Relaxed structures from a DFT study of the gas-phase protolysis Ta(CH3)3Cl2 + CH3CH2OH → Ta(CH3CH2O)(CH3)3Cl + HCl

They can include metastable forms and fragments. Learned potentials proposed many of the starting structures.

A free molecule (5 C, 1 Cl, 14 H, 1 O and 1 Ta atoms, singlet), relaxed in ωB97X-D3(BJ):
22
pbc="F F F"
Ta -0.541 -0.979 -0.121
C -0.241 -1.703 1.886
H -1.203 -2.068 2.289
H 0.447 -2.566 1.865
H 0.164 -0.936 2.564
C 1.004 -1.249 -1.597
H 0.538 -1.462 -2.575
H 1.669 -0.378 -1.696
H 1.607 -2.135 -1.329
C -2.474 -0.238 -0.717
H -2.671 -0.532 -1.762
H -2.563 0.856 -0.627
H -3.252 -0.715 -0.096
C 1.734 2.393 -0.065
H 1.51 2.426 -1.143
H 2.555 1.677 0.097
H 2.077 3.391 0.249
C 0.503 1.987 0.727
H -0.32 2.707 0.573
H 0.723 1.958 1.809
O 0.051 0.715 0.338
Cl -1.318 -3.151 -0.67
